hexagonal Mo4AlRuN2 in P-6m2, ε_[11-20] = -1%, uniaxial | DFT (PBEsol) | atomic volume: 12.4 A^3/atom
cubic CsVCl6 in F-43m | hybrid DFT (HSE06) (remark: doubtful) | harmonic average of the effective mass of holes over crystal directions: 2.923 m0
trigonal Rb2AgCrI6 in P-3m1, alternating spin-up and spin-down (10-10) planes | hybrid DFT (HSE06) | calculated E_gap: 1.68 eV
PtCo4Ni3 in Pmm2, -2% biaxial strain in the (010) plane | PET-OMat-S (machine-learned potential) | atomic volume: 11.2 A^3/atom